compound & space group & case & functional & result \\
\hline
monoclinic Co3Li2O6 & #12 & - & r²SCAN+U & density ρ 4.94 g cm⁻³; decomposition energy ΔEd (compound minus competing phases) 32 meV atom⁻¹ \\
monoclinic AuO & #12 & - & hybrid DFT (HSE06) & calculated direct gap Eg^dir 1.35 eV \\
monoclinic Sn4Nb7Ti5 & #3 & - & DFT-PBE & shear modulus G 22 GPa; tensile modulus 63 GPa \\
Cu2ZnO4 & Fd-3m & - & DFT (r2SCAN) & largest atomic magnetic moment 1.03 μB; volume magnetization μ0M 0.66 T; magnetic energy difference ΔE = E_other − EFM (lowest-energy other order) 4 meV per magnetic atom \\
tetragonal CdHgSe2 & #115 & - & DFT (r2SCAN) & density ρ 6.70 g cm⁻³; decomposition energy ΔEd (compound minus competing phases) 7 meV atom⁻¹; cohesive energy 2.15 eV per atom \\
orthorhombic CaSrSbH & #63 & - & hybrid DFT (HSE06) & net magnetic moment μ 0.00 Bohr magnetons per atom \\
monoclinic ReMo2W2C5 & #5 & no spin & DFT-PBE & average volume per atom 10.4 Å³/atom \\
orthorhombic ReSnF8 & #65 & - & DFT (r2SCAN) & average volume per atom 12.8 Å³/atom \\
orthorhombic BeB4 (beryllium tetraboride) & #58 & no spin & DFT-PBE & shear modulus G 141 GPa; tensile modulus 345 GPa \\
monoclinic HgCsSbTe3 & #11 & - & r²SCAN+rVV10 & average volume per atom 37.9 Å³/atom \\
rhombohedral Mn2Ni3TeO8 & #166 & - & r²SCAN+U & average volume per atom 11.4 Å³/atom \\
Na3LuI6 & C2 & - & r²SCAN+rVV10 & density ρ 4.53 g cm⁻³; decomposition energy ΔEd (compound minus competing phases) 12 meV atom⁻¹; cohesive energy 3.16 eV per atom \\
cubic GaRh4Li3 & #229 & - & DFT (r2SCAN) & calculated bandgap 0.00 eV \\
rhombohedral DyLiSe2 & #166 & - & DFT (r2SCAN) & density ρ 5.88 g cm⁻³; decomposition energy ΔEd (compound minus competing phases) -54 meV atom⁻¹ \\
rhombohedral BiMg & #166 & - & r²SCAN+rVV10 & shear modulus G 17 GPa; tensile modulus 45 GPa \\
monoclinic AlBa2H7 & #15 & - & hybrid DFT (HSE06) & calculated direct gap Eg^dir 4.16 eV \\